formula; space group; system; method; remark; net spin magnetisation per cell [μ_B]; maximum site-projected spin moment [μ_B]
Hf4TiS10; P-3m1; Sb_Ti, site fraction 1/4; r2SCAN+D3(BJ); doubtful: the moment doesn't fit the electron count, so bands are partly filled on this k-mesh; 0.778; 0.119
Sr4P2ClBr; P2/m; K_Sr (next to 1 Br, 2 Cl and 3 P), site fraction 1/16; r²SCAN; -; 1; 0.288